Calculated properties

| Formula | Functional | Remark | Result |
|---|---|---|---|
| gas-phase reaction CoCp(CO)(N2) → CoCp(N2) + CO | ωB97M-V//PBE0-D3(BJ) | this method missed its lab check; unsure, as CCSD(T) disagrees; a ground state's spin is unsure | bond dissociation enthalpy at 298 K 95.3 kJ/mol; Gibbs energy of reaction at 298 K and 1 bar 45 kJ/mol; Gibbs energy of reaction at 500 K and 1 bar 10 kJ/mol; Gibbs energy of reaction at 700 K and 1 bar -25 kJ/mol |
| gas-phase reaction Ta(NtBu)(NH2)3 → Ta(NtBu)(NH2)2 + NH2 | PBE0-D3(BJ) | not checked against measurements | bond dissociation enthalpy at 298 K 417.9 kJ/mol; reaction entropy at 298 K and 1 bar 175 J/(mol K) |